Simulation summary

Task: estimate the r2SCAN+rVV10 result for Sb2Po2Te in C2/m (remark: without spin-orbit coupling).
Answer: theoretical bandgap 0.1 eV

Task: estimate the r2SCAN result for triclinic NbLaBaO₅ in P1̄, no. 2.
Answer: E_form -3.3 eV per atom

Task: estimate the r2SCAN result for hexagonal Sn₂AuNb in P6/mmm, no. 191.
Answer: magnetization M 0.0 μB per atom

Task: estimate the r2SCAN+rVV10 result for tetragonal SnAlInO₄ in P4/nmm, no. 129.
Answer: D_calc 5.03 g/cm³, ΔE vs. competing phases 231 meV per atom and cohesive energy E_c 5.11 eV per atom

Q: What does r2SCAN+rVV10 give for ZnB4Sb3 in P-1?
A: The theoretical bandgap is 0.0 eV.

Task: estimate the r2SCAN result for triclinic NbCu₅O₄ in P1, no. 1.
Answer: D_calc 6.43 g/cm³, ΔE vs. competing phases 56 meV per atom, cohesive energy E_c 4.91 eV per atom and DOS at E_F 0.15 per eV per atom

Task: estimate the r2SCAN+U result for triclinic NbMnBaO₅ in P1̄, no. 2.
Answer: D_calc 5.96 g/cm³

Q: What does r2SCAN+U give for hexagonal GaCuO₂ in P6̄m2, no. 187 (no spin)?
A: The D_calc is 6.61 g/cm³ and the DOS at E_F is 0.115 per eV per atom.
Measurements on GaCuO2 (R-3m) find a density of 6.034 g/cm³ (X-ray).

Task: estimate the r2SCAN result for tetragonal ZnCu₂V in P4/nmm, no. 129.
Answer: maximum on-site magnetic moment 1.60 Bohr magnetons, magnetization 0.00 T and magnitude of the spin polarization at the Fermi level 0.00 %

Task: estimate the r2SCAN+rVV10 result for orthorhombic Zn₂SiO₄ in Pmn2₁, no. 31 (no spin).
Answer: E_form -2.3 eV per atom
When Zn2SiO4 (R-3) is measured, the formation enthalpy is -1636.7 kJ/mol (298 K).

Q: What does r2SCAN+U give for NaNiMn12Fe3W6O36 in P1?
A: The magnetization M is 0.7 μB per atom.

Q: What does r2SCAN+rVV10 give for BiGeSe4 in P-1?
A: The E_form is -0.3 eV per atom.

Q: What does r2SCAN give for MgMnGe in P4/nmm?
A: The theoretical bandgap is 0.0 eV.

Task: estimate the r2SCAN result for hexagonal Zn₂Sc(112̄3) surface in P6₃/mmc, no. 194.
Answer: surface energy σ 1.5 J/m²

Task: estimate the r2SCAN+rVV10 result for BaMgCo4P4 in P4/mmm.
Answer: volume per atom 15 Å^3/atom

Q: What does r2SCAN give for monoclinic IrFe₃Ba₂As₄ in P2, no. 3?
A: The volume per atom is 21 Å^3/atom.

Q: What does r2SCAN give for MoO in P-1?
A: The maximum on-site magnetic moment is 0.54 Bohr magnetons, the magnetization is 0.00 T, the magnitude of the spin polarization at the Fermi level is 0.00 % and the energetic preference for ferromagnetism over the lowest-lying alternative ordering is -23 meV per magnetic atom.

Task: estimate the DD-RSH-CAM with spin-orbit coupling result for monoclinic VInO₄ in P2₁/m, no. 11.
Answer: theoretical DD-RSH-CAM E_g(min. direct) − E_g(fundamental) 0.29 eV

Q: What does r2SCAN give for rhombohedral Al₂Fe₃Ag₃O₃F₁₂ in R32, no. 155?
A: The E_form is -2.4 eV per atom.

Task: estimate the r2SCAN result for tetragonal HfYGe₂N₅ in P4̄2m, no. 111.
Answer: E_form -0.8 eV per atom

Q: What does r2SCAN give for monoclinic GaScO in P2₁/c, no. 14?
A: The volume per atom is 14 Å^3/atom.

Task: estimate the r2SCAN+U result for Fe2O3 in Ia-3.
Answer: D_calc 5.07 g/cm³ and ΔE vs. competing phases 39 meV per atom
Measurements on Fe2O3 (hematite, R-3c) find a density of 5.2 g/cm³ (298 K).

Q: What does r2SCAN give for tetragonal AgPt₃Ti₂ in P4/mmm, no. 123?
A: The D_calc is 14.02 g/cm³, the ΔE vs. competing phases is 59 meV per atom, the cohesive energy E_c is 5.67 eV per atom and the DOS at E_F is 0.47 per eV per atom.

Q: What does r2SCAN+U give for monoclinic FeBiCaO₄ in P2₁/c, no. 14?
A: The E_form is -2.0 eV per atom.

Q: What does r2SCAN give for La2Zn2BN3 in Pc?
A: The D_calc is 6.32 g/cm³, the ΔE vs. competing phases is 62 meV per atom, the cohesive energy E_c is 5.05 eV per atom and the DOS at E_F is 0.13 per eV per atom.

Task: estimate the r2SCAN result for tetragonal Co₃VTi₂H₅ in P4/nmm, no. 129 (remark: the magnetic order is undecided).
Answer: magnetization M 0.5 μB per atom

Task: estimate the r2SCAN+U result for monoclinic NiP₂O₆ in C2/c, no. 15.
Answer: D_calc 3.46 g/cm³ and ΔE vs. competing phases -40 meV per atom

Q: What does r2SCAN give for Y3NiHfN5 in C2/m?
A: The volume per atom is 13 Å^3/atom.

Task: estimate the HSE06 result for orthorhombic Hf₂ON₂ in Immm, no. 71.
Answer: theoretical bandgap 1.9 eV

Q: What does r2SCAN give for hexagonal CdNaAs in P6̄2m, no. 189?
A: The magnetization M is 0.0 μB per atom.

Task: estimate the r2SCAN+rVV10 result for monoclinic Mg₃YAsP₂ in C2/m, no. 12.
Answer: E_form -1.0 eV per atom

Q: What does r2SCAN+rVV10 give for tetragonal MgBa₃O₄ in P4/nmm, no. 129?
A: The magnetization M is 0.0 μB per atom.